{"compound": "aqueous cleavage of the Si-H bond of SiH2(CH3)-H (a cluster model of hydrogen-rich SiC or SiCO) by F⁻", "system": "3 additional explicit water molecules, 1 M etchant, associative mechanism", "method": "B3LYP-D4/C-PCM", "remark": "this method missed its lab check", "Gibbs energy rise at 25 °C (between the two points that set ωB97M-V's barrier) [kJ/mol]": 120.2}
{"compound": "amorphous mixed oxide of indium, gallium and zinc in the atomic proportions 1:4:1", "system": "O atom (bonded to 1 Ga and 2 Zn; to 2 Ga and 2 Zn without the defect; 2.89 Å from the defect) at interstitial H (charge -1; as a hydroxyl; nearest metals Ga at 2.2 Å, Ga at 2.7 Å, Ga at 2.7 Å, Ga at 2.8 Å and In at 3.0 Å)", "method": "r²SCAN", "remark": "such values missed their lab check; a learned potential made the glass; metals trap two of the electrons, and in HSE06 such forms are almost never as stable as charge +1; includes a lasting rearrangement of the glass", "quadrupole coupling C_Q of ¹⁷O [MHz]": 4.82, "field-gradient asymmetry η": 0.76}
{"compound": "Al2O3(0001) (α phase, clean surface)", "system": "C atom (in C11H10Co2O5; bonded to O and Co; one of 5 alike) of the adsorbed product of the step CCTBA → CO* + C11H10Co2O5* (CCTBA dissociates at its Co-C bond), adsorption density 0.73 nm⁻²", "method": "PBEsol ΔSCF on r2SCAN+rVV10 geometries", "remark": "its lab check passed, but had no case like this; the product may have lower forms; less sure, as electrons probably drifted into a level that the hole pulls down", "core-level C 1s binding energy (from the vacuum level of the adsorbate-free surface, calibrated to one measured line) [eV]": 292.20}
{"compound": "amorphous In-Ga-Zn oxide (In:Ga:Zn = 2:3:1)", "system": "Ga atom (with a share of the trapped electrons; neighbours O at 1.87, 1.89 and 1.93 Å; nearest metal In at 2.69 Å; 1.6 Å from the defect) at an O vacancy (charge 0; the missing O was bonded to 1 In and 2 Ga; nearest metals Ga at 1.6 Å, In at 1.7 Å, Ga at 2.8 Å, Ga at 3.2 Å and Ga at 3.6 Å)", "method": "LAK on r2SCAN geometries", "remark": "such values missed their lab check; a learned potential made the glass; includes a lasting rearrangement of the glass", "quadrupole coupling C_Q of ⁷¹Ga [MHz]": -14.7, "field-gradient asymmetry η": 0.37}